Calculated properties

RuPd7 (Fm-3m) by r²SCAN -> energy of formation 0.09 eV/atom
LaNiAs2 (I-4m2) by r²SCAN -> interband ε2 (0.5 eV) 32, interband ε2 (0.75 eV) 23, interband ε2 (1 eV) 14, interband ε2 (1.25 eV) 16, interband ε2 (1.5 eV) 16, interband ε2 (2 eV) 15
ScZnSn (P63/mmc) by r²SCAN -> nearest neighbours (Zn–Zn) 2.61 Å, nearest neighbours (Zn–Sn) 2.64 Å, nearest neighbours (Sc–Zn) 2.84 Å, nearest neighbours (Sc–Sn) 3.01 Å
TiWNi6 (P-6m2) by r²SCAN -> energy of formation -0.24 eV/atom
Fe6NiP4 (P-6m2) by r²SCAN -> field gradient Vzz (Ni) 3.91 ×10²¹ V/m², field gradient's asymmetry (Ni) 0.13, quadrupole coupling size (Ni) 15.3 MHz, highest NQR line (Ni) 7.69 MHz
CeNiScSe3 (Cmcm) by r²SCAN -> net moment 0.17 μB/atom
CsMnI2Cl (P4/mmm) by HSE -> calculated least direct gap 3.24 eV, calculated band gap with spin-orbit coupling 3.08 eV
Ba2Ag5Zn4 (C2/m) by r²SCAN -> resistivity times mean free path along worst axis 34.5 ×10⁻¹⁶ Ω m²
Pb2OBrF (Cmme) by r2SCAN shifted to the HSE06 gap -> onset of direct absorption at 1 per μm 3.67 eV, calculated onset above band gap 0.46 eV, onset of direct absorption at 10 per μm 4.47 eV, direct absorption at 589 nm 0.00 per μm, efficiency of an ideal solar cell 0.5 μm thick by direct absorption 0.6 %
Y2H2BrCl3 (P3m1) by r2SCAN+rVV10 -> calculated least direct gap 4.46 eV
YSc2ZnO (P4/mmm) by r²SCAN -> reflectance (450 nm) 53 %, reflectance (550 nm) 54 %, reflectance (633 nm) 55 %, reflectance (650 nm) 56 %
HfFeIrAl (F-43m), iridium-193 Mössbauer spectra by r²SCAN -> isomer shift against Ir metal (Ir) 0.84 mm/s, quadrupole splitting (Ir) 0.00 mm/s
Ti4Nb3Bi (P4/mmm) by r²SCAN -> absorption of a small sphere in water (400 to 700 nm) 13 μm²/μm³, absorption of a small sphere in water (700 to 1350 nm) 4.0 μm²/μm³
Cs4Pd(PO4)2 (P-1) by HSE -> calculated least direct gap 3.98 eV, calculated band gap with spin-orbit coupling 3.94 eV
Y6FeSe2 (P-62m) by r²SCAN -> states at the Fermi level per eV per atom of its element (Y 4d) 0.72, states at the Fermi level per eV per atom of its element (Fe 3d) 0.58, states at the Fermi level per eV per atom of its element (Se 4p) 0.051
Ta4NiGe (I422) by r²SCAN -> field gradient Vzz (Ta) -14.6 ×10²¹ V/m², field gradient's asymmetry (Ta) 0.34, quadrupole coupling size (Ta) 1120 MHz, highest NQR line (Ta) 237 MHz, field gradient Vzz (Ni) 3.69 ×10²¹ V/m², field gradient's asymmetry (Ni) 0.00
SrSnI4 (C2/m) by r2SCAN+rVV10 -> electron mass (along b) 0.22 m_e, electron mass (at 12° from the normal to the ab plane) 0.70 m_e, electron mass (at 12° from a) 1.6 m_e
Rb2KCeCl6 (P21/c) by r2SCAN+U -> distance to the next valence band of its spin 0.00 eV, distance to the valence top of the other spin 2.32 eV
K2CoBr5 (I4mm) by r2SCAN+U+rVV10 -> electron density of states mass 2.1 m_e, effective density of conduction states at 300 K 7.7e+19 per cm³, distance to the next conduction band of its spin 3.79 eV, distance to the conduction bottom of the other spin 2.02 eV, hole mass 0.51 m_e, hole density of states mass 1.7 m_e
Ba3Np2O7 (I4/mmm) by r2SCAN+U -> energy above hull 26 meV/atom, density 7.52 g/cm³
Er3Rh3Ga8 (Immm) by r²SCAN -> elastic constant (C44) 51.5 GPa, elastic constant (C55) 75.3 GPa, elastic constant (C66) 54.4 GPa
Sc5Pd6Cu (Immm) by r²SCAN -> mean Bader charge (Sc) 1.61 e, mean Bader charge (Pd) -1.32 e, mean Bader charge (Cu) -0.09 e
chromium difluoride dioxide (P21/c) by HSE -> calculated least direct gap 4.21 eV, calculated band gap with spin-orbit coupling 4.21 eV
Ca3Y2Sb3O14 (C2/m) by r²SCAN -> resistivity times mean free path along worst axis 464 ×10⁻¹⁶ Ω m², spin polarisation of current -100 %